Simulation summary

NaLuSe2 (R-3m)
functional: PET-OMAD-S (machine-learned potential)
formation energy: -1.52 eV per atom

Zr3TiN (C2/m)
functional: DFT-LDA
density of states within about 0.4 eV of the Fermi level: 1.022 states/eV per atom

palladium diselenide (Pa-3, no. 205), magnesium-for-palladium substitution, 1 of 8 replaced
functional: hybrid DFT (HSE06)
substitution energy: -1.60 eV

Mg3Rh2Zn4(100) surface (C2/m, no. 12), 12.5 Å slab
functional: DFT (r2SCAN)
work function: 3.80 eV